First-principles data

crystal & symmetry & case & functional & remark & result \\
\hline
MgAl2O4 (amorphous) & - & reaction Mg-O + H2O → Mg-OH + H-O of one molecule with one Mg-O bond, at one 2.14 Å bond picked for a low product, with the attacked Mg bonded to 5 O, and the leaving O to 2 Al and 2 Mg at angles of 106°, 116° and 130° to the bond & r2SCAN+rVV10 & this method missed its lab check on reaction energies; a learned potential made the glass; other bonds change too; the search is unsure in glasses with a metal; includes a lasting rearrangement of the glass & reaction energy relative to the gas-phase molecule and the pristine glass (negative = exothermic) -1.00 eV \\
H interstitial in amorphous In2O3 & - & 180-atom supercell, sample 6 & HSE06 + transition-state theory with r2SCAN prefactors & a learned potential made the glass; the activation energy is too high, to judge by measurements & lg(D / cm² s⁻¹) at 100 °C for q = +1 -19.3; lg(D / cm² s⁻¹) at 200 °C for q = +1 -15.6; lg(D / cm² s⁻¹) at 300 °C for q = +1 -13.1; lg(D / cm² s⁻¹) at 400 °C for q = +1 -11.4 \\
dissociation of AlH(hfac)* into AlH* and hfac* on Ir(111) & - & hfac: hexafluoroacetylacetonate & harmonic transition-state theory on rev-vdW-DF2 & this method missed its lab check on barriers & 300 °C reverse rate constant per site at unit coverages, log10(k/s⁻¹) 10.8 \\
WC & P-6m2 & Ni on W's site & RPBE on r2SCAN geometries & not checked against measurements & Ni impurity formation energy, referenced to bulk Ni and bulk W 3.26 eV \\